Calculated properties

DFT-PBE predicts that Heusler SnAg$_{2}$Li (1 1 0) (6.9 Å film) (remark: doubtful: it includes the strain energy of another functional's geometry) has a surface energy per unit area of 0.63 J m-2.